Calculated properties

formula & space group & functional & formation energy from the elements [eV per atom] \\
\hline
TaTl$_{3}$Se$_{4}$ & I$\bar{4}$3m & r2SCAN+rVV10 & -0.68 \\
TaMgLaSrO$_{6}$ & Pc & DFT-r2SCAN & -3.40 \\